Calculated properties

According to RPBE//rev-vdW-DF2, the elementary step HI* + O* → OH* + I* on TaSi₂(101̄2) with Si termination (remark: the surface itself rearranges) has a reaction barrier referenced to the separately adsorbed reactants of 0.16 eV.
At the rev-vdW-DF2 level, the H₂O + Cl → HCl + OH reaction with all species adsorbed on Rh(211) (remark: this method missed its lab check; freeing the products takes more than this barrier; a reactant or product has no intact minimum) shows a reaction barrier referenced to the separately adsorbed reactants of 1.23 eV.
At the optB88-vdW//rev-vdW-DF2 level, the reaction SiN(CH3)2* + H* → HN(CH3)2* + Si* on Ru/Si-terminated CsCl-type RuSi(110) (remark: the same calculation in rev-vdW-DF2 missed its lab check; the saddle is only one stage's, and another may be higher; DFT didn't follow the whole path) shows a reaction barrier referenced to the separately adsorbed reactants of 1.75 eV.
At the RPBE//rev-vdW-DF2 level, the reaction RuCl4* + AlCl2* → AlCl3* + RuCl3* on Al-terminated RuAl(100) (remark: the saddle is only one stage's, and another may be higher; DFT didn't follow the whole path) shows a reaction barrier referenced to the separately adsorbed reactants of 0.51 eV.
According to r²SCAN+rVV10//rev-vdW-DF2, H₂O* + O* → 2 OH* on the Ru(0001) surface (remark: the same calculation in rev-vdW-DF2 missed its lab check) has a reaction barrier referenced to the separately adsorbed reactants of 0.61 eV.
According to optB88-vdW//rev-vdW-DF2, the reaction of adsorbed cyclo[CCH₂CH₂CHCCHCH₂CH] with adsorbed O to adsorbed cyclo[CCCH₂CH₂CCHCH₂CH] and OH on Ir(111) (remark: the same calculation in rev-vdW-DF2 missed its lab check) has a reaction barrier referenced to the separately adsorbed reactants of 1.38 eV.
According to r²SCAN+rVV10//rev-vdW-DF2, the HCOOH + O → HCOO + OH reaction with all species adsorbed on Mo(321) (remark: the same calculation in rev-vdW-DF2 missed its lab check) has a reaction barrier referenced to the separately adsorbed reactants of 0.24 eV.
At the RPBE//rev-vdW-DF2 level, the formation of Mo(NH)* and HF* from Mo(NH)F* and H* on the (001) facet of β-Mo₂N terminated by both molybdenum and nitrogen (remark: the barrier may be far too high, as the path may not begin at the reactant's lowest pose) shows a reaction barrier referenced to the separately adsorbed reactants of 2.47 eV.
According to RPBE//rev-vdW-DF2, the reaction NH2* + O* → NH* + OH* on Co(0001) has a reaction barrier referenced to the separately adsorbed reactants of 0.91 eV.
According to RPBE//rev-vdW-DF2, TaF₅* + H* → TaF₄* + HF* on Al-terminated Al₃Ta(110) (remark: the saddle has no imaginary mode on a rigid slab) has a reaction barrier referenced to the separately adsorbed reactants of 1.63 eV.
According to rev-vdW-DF2, NH₃* + Br* → NH₂* + HBr* on Al-terminated Al₃Ti(110) (remark: this method missed its lab check; a lower path, on which other bonds change too, may exist; a lower minimum lies just before the saddle) has a reaction barrier referenced to the separately adsorbed reactants of 1.43 eV.
At the r²SCAN+rVV10//rev-vdW-DF2 level, NiCl₂* + H* → NiCl* + HCl* over the Ni-terminated δ-Ni₂Si (100) surface (cell axes b < a < c) (remark: the same calculation in rev-vdW-DF2 missed its lab check; the saddle has no imaginary mode on a rigid slab) shows a reaction barrier referenced to the separately adsorbed reactants of 1.25 eV.
At the RPBE//rev-vdW-DF2 level, the reaction AlH3I* + TiI3* → TiHI3* + AlH2I* on Al-terminated γ-TiAl(110) (remark: a bond is so stretched that an adsorbate may be little more than its pieces; the saddle is only one stage's, and another may be higher; DFT didn't follow the whole path) shows a reaction barrier referenced to the separately adsorbed reactants of 0.54 eV.
At the rev-vdW-DF2 level, the reaction Cu(dmap)2* + O* → Cu(CH3N(CH3)CH2C(CH3)O)(dmap)* + OH* on Cu(111) (dmap: 1-dimethylamino-2-propoxide) (remark: this method missed its lab check) shows a reaction barrier referenced to the separately adsorbed reactants of 0.83 eV.
At the RPBE//rev-vdW-DF2 level, the reaction Rh(CH3)(CO)2* + H* → Rh(CO)2* + CH4* on Al/Rh-terminated RhAl(110) shows a reaction barrier referenced to the separately adsorbed reactants of 0.64 eV.
According to RPBE//rev-vdW-DF2, the reaction Si2H6* + F* → SiH3SiH2* + HF* on Si-terminated hexagonal MoSi2(10-11) has a reaction barrier referenced to the separately adsorbed reactants of 1.69 eV.
According to rev-vdW-DF2, the reaction IrCl(CO)3* + AlH2* → Ir(CO)3* + AlH2Cl* on Al/Ir-terminated IrAl(110) (remark: this method missed its lab check; a bond is so stretched that an adsorbate may be little more than its pieces; the barrier may be far too high, as the path may not begin at the reactant's lowest pose; only an estimate, as no saddle converged) has a reaction barrier referenced to the separately adsorbed reactants of 0.90 eV.
At the r²SCAN+rVV10//rev-vdW-DF2 level, the CHC + O → C2 + OH reaction with all species adsorbed on Ni(111) (remark: the same calculation in rev-vdW-DF2 missed its lab check) shows a reaction barrier referenced to the separately adsorbed reactants of 1.41 eV.
According to optB88-vdW//rev-vdW-DF2, the reaction Rh(acac)2* + H* → Rh(acac)* + Hacac* on Si-terminated MnP-type RhSi(011) (axes b < a < c) (Hacac: acetylacetone (enol), acac: acetylacetonate) (remark: the same calculation in rev-vdW-DF2 missed its lab check) has a reaction barrier referenced to the separately adsorbed reactants of 1.38 eV.
According to r²SCAN+rVV10//rev-vdW-DF2, TaNI₃(a) + H(a) → TaNI₂(a) + HI(a) on an ε-TaN(101̄1) slab terminated by N atoms (remark: the same calculation in rev-vdW-DF2 missed its lab check; the barrier may be too low, as DFT didn't follow the whole path; the saddle is mainly another motion than the bond's breaking) has a reaction barrier referenced to the separately adsorbed reactants of 2.75 eV.
According to optB88-vdW//rev-vdW-DF2, the CH₂CH + O → C₂H₂ + OH reaction with all species adsorbed on Pt(111) (remark: the same calculation in rev-vdW-DF2 missed its lab check) has a reaction barrier referenced to the separately adsorbed reactants of 1.25 eV.
According to rev-vdW-DF2, the elementary step HI* + O* → OH* + I* on CoSi₂(111) with Si termination (remark: this method missed its lab check) has a reaction barrier referenced to the separately adsorbed reactants of 0.06 eV.
According to rev-vdW-DF2, the reaction TiNF* + H* → TiN* + HF* on N/Ti-terminated TiN(100) (remark: this method missed its lab check; freeing the products takes more than this barrier; a reactant or product has no intact minimum) has a reaction barrier referenced to the separately adsorbed reactants of 1.87 eV.